The (11-20) face of hexagonal ZrNb3N4 (P-6m2) (film thickness 4.5 Å) was studied in r²SCAN+D3(BJ)-ATM+SOC, where its workfunction equals 3.9 eV.

Within DFT-PBEsol, a (11-20) film of MnFe2Co (about 7 Å thick, with Re for the outermost Mn) (remark: doubtful) is found to have a workfunction of 4.3 eV.